Simulation summary

With r2SCAN meta-GGA, we obtain for Al2NbNi9 (#123) an elastic constant (C11) of 302 GPa, an elastic constant (C12) of 164 GPa, an elastic constant (C13) of 172 GPa, an elastic constant (C33) of 288 GPa, an elastic constant (C44) of 147 GPa and an elastic constant (C66) of 137 GPa. With r2SCAN meta-GGA, we obtain for AuCa3In3Sn2 (#189) a quadrupole coupling size (In) of 125 MHz, a highest NQR line (In) of 20.9 MHz, a field gradient Vzz (Sn) of -22.8 ×10²¹ V/m² and a field gradient's asymmetry (Sn) of 0.00. With HSE06 hybrid DFT, we obtain for F5K2Ti (#62) a sizes of the largest moments within atomic spheres (Ti) of 0.70 μB. With r2SCAN meta-GGA, we obtain for MnFeGa (I4mm) an interband ε2 (3 eV) of 12 and an interband ε2 (5 eV) of 7.7. Calculations on GeLiO4Pd (#74) with r2SCAN meta-GGA yield an electron density of states mass of 1.6 m_e, an effective density of conduction states at 300 K of 4.9e+19 per cm³, a distance to the next conduction band of its spin of 0.00 eV, a hole mass of 5.1 m_e, a hole density of states mass of 4.7 m_e and an effective density of valence states at 300 K of 2.6e+20 per cm³. With r2SCAN meta-GGA, we obtain for Cr2Ge3Ti3 (#193) a resistivity times mean free path along worst axis of 35.8 ×10⁻¹⁶ Ω m². Calculations on CaYAgTe3 (P21/m) with r2SCAN+rVV10 shifted to the HSE06 gap yield a refractive index at 589 nm (at 5° from c) of 3.24, a refractive index at 589 nm (along b) of 3.37 and a refractive index at 589 nm (nearly perpendicular to the bc plane) of 3.43. With r2SCAN+rVV10 shifted to the HSE06 gap, we obtain for GdKTe2 (#166) a theoretical onset above band gap of 0.38 eV, an onset of direct absorption at 10 per μm of 2.78 eV, a direct absorption at 589 nm of 0.39 per μm and an efficiency of an ideal solar cell 0.5 μm thick by direct absorption of 15.7 %. Calculations on FePd5Se (P4/mmm) with r2SCAN meta-GGA yield a shear modulus of 50.0 GPa, a Young's modulus of 135 GPa, a Poisson ratio of 0.35, a density of 10.1 g/cm³, a hydrostatic bulk modulus of 151 GPa and a universal anisotropy index of 0.50. With r2SCAN meta-GGA, we obtain for F5KMgTl2 (#71) an energy above hull of 55 meV/atom, a cohesive energy of 4.00 eV/atom, a density of 6.07 g/cm³ and a formation energy with spin-orbit coupling of -2.728 eV/atom. Calculations on Al4RuSc5 (#123) with r2SCAN meta-GGA yield a formation energy of -0.54 eV per atom. With r2SCAN meta-GGA, we obtain for CoGa3La3 (#12) a magnetic moment of 0.00 μB per atom.